First-principles data

Q: What does r²SCAN give for LaAl₃(BO₃)₄ (space group R32)?
A: The Raman shift of the strongest line is 1021 cm-1, the area percentage of the strongest Raman peak is 25, the scattering efficiency of the most intense Raman band is 11 ×10⁻⁹ per cm per sr, the Raman efficiency (total) is 45 ×10⁻⁹ per cm per sr and the Tr(ε∞)/3 is 3.16.

Q: What does r2SCAN + SOC give for electrons in MgB₂O₄ (magnesium metaborate) (space group C2/c)?
A: The S at carrier concentration 1e+18 cm⁻³ and T = 900 K is -570 μV K⁻¹, the S at carrier concentration 1e+19 cm⁻³ and T = 900 K is -373 μV K⁻¹ and the S at carrier concentration 1e+20 cm⁻³ and T = 900 K is -187 μV K⁻¹.